Calculated properties

| compound | symmetry | system | functional | remark | result |
|---|---|---|---|---|---|
| VP$_{4}$ (vanadium tetraphosphide) | C2/m, no. 12 | - | optB86b-vdW | - | DOS within ~0.2 eV of E$_{F}$ 0.406 states/eV per atom |
| Li$_{8}$Pb$_{3}$ | C2/m, no. 12 | (110) surface, 8.1 Å film | OFR2 | - | DOS within ~0.2 eV of E$_{F}$ 0.447 states/eV per atom |
| NiTa2S6 | C2/m | sheet, 2 layers | r2SCAN+D3(BJ) | doubtful | work function φ 5.68 eV |
| ScAl$_{2}$N$_{3}$ | I$\bar{4}$m2, no. 119 | Si$_\text{Al}$, 1 in 10 | mBJ | doubtful | total magnetic moment per cell 0.468 μ_B; largest atomic spin magnetic moment 0.055 μ_B |